crystal	case	functional	summed spin population Σρ(C) [electrons]	summed spin population Σρ(Ga) [electrons]	summed spin population Σρ(Si) [electrons]
4H-SiC	defect pair of a Ga atom occupying a Si lattice site and the C vacancy, 4H, charge state 0, S = 1/2, hexagonal Si and quasi-cubic C sites, approximately Cs symmetry	PBEsol on HSE06 geometries	0.29	0.02	0.69